DFT results

Calculations on tetragonal hafnia (space group P4_2/nmc, tetragonal) with BLYP yield a ΔE vs. fluorite phase of -49.31 meV atom⁻¹. With MACE-MPA-0 (machine-learned potential), we obtain for anatase-type ZrO2 (space group I41/amd) a ΔE vs. fluorite phase of -53.66 meV atom⁻¹.